{"compound": "TiIrRhZn", "space_group": "F-43m", "method": "AM05", "remark": "doubtful: the average over energy may be far from the value at the Fermi level itself, and can even change the other way", "density of states within about 0.4 eV of the Fermi level [states/eV per atom]": 0.268}